Fr2ZnTe2 (Ibam) by PBEsol -> electron effective mass 0.18 m_e
VPd2Pt (P4/mmm) by LDA -> density of states within about 0.2 eV of the Fermi level 1.072 states/eV per atom, mean Fermi velocity 2.330 10⁵ m/s, spin polarisation near the Fermi level 84.32 %, largest spin moment on one atom 1.150 μB
monoclinic Pb2SrK2Se4 (C2/m) by PBEsol -> electron effective mass 0.27 m_e
monoclinic ZnHgCd2Se4 (Cm), (001) biaxial strain, ε = +0.8% by PET-OMat-S (machine-learned potential) -> volume 29 Å³/atom
NaAuS3 (C2/c) by mBEEF -> formation energy -0.5 eV/atom
Ba3CaTe4 (Cmmm), +2% biaxial strain in the (001) plane by r2SCAN -> calculated band gap 1.9 eV
orthorhombic AuRbH2I4 (I222) by r2SCAN+D4 -> volume 33 Å³/atom
orthorhombic Pb2CaSrO6 (Pmc2_1) by r2SCAN -> volume 14 Å³/atom